formula & case & functional & remark & result \\
\hline
amorphous SiO2 with 4.1 OH per nm² & reaction O-H* + SiMe3(NMe2) → O-SiMe3* + HNMe2 (first ligand exchange), 1.45 nm² cell & ωB97M-V//r²SCAN+rVV10 with a CCSD(T) cluster correction & not checked against measurements; one patch of a glass that a learned potential made & adsorption energy of the reactant before it reacts (negative values mean binding) -0.96 eV; overall reaction energy, from separated reactants to separated products -1.00 eV; energy of reaction from isolated reactants to adsorbed products, before any product desorbs -1.54 eV; product desorption energy 0.54 eV \\
H-covered Si(001)-2×1, strained by +1.5% in its plane & reaction BH3(g) + H* → BH2* + H2(g) (exchange with a surface group; the two bonds swap partners) at a surface Si atom, 2.44 nm² cell & RPBE//r²SCAN+rVV10 & not checked against measurements & adsorption energy of the reactant before it reacts (negative values mean binding) -0.49 eV; overall reaction energy, from separated reactants to separated products 0.11 eV; energy of reaction from isolated reactants to adsorbed products, before any product desorbs 0.15 eV; product desorption energy -0.04 eV \\
Si$_{0.5}$Ge$_{0.5}$(100)-(2×1) with one Cl per dimer atom & etch step (*Si)2GeCl2 + Cl(g) → (*Si)GeCl3 + *Si• (Cl• breaking the Ge-Si back bond, from the Ge side; once the site has reacted with 1 Cl2), site with one Ge atom initially bonded to two Cl (2.14, 2.24 Å) and two Si (2.37, 2.46 Å), 1.22 nm² surface cell & RPBE//r²SCAN+rVV10 & not checked against measurements; includes the strain of a crowded layer; one random arrangement of the alloy; without the halogen atom's spin-orbit coupling & ΔE$_{ads}$ before reaction (negative if bound) -0.12 eV \\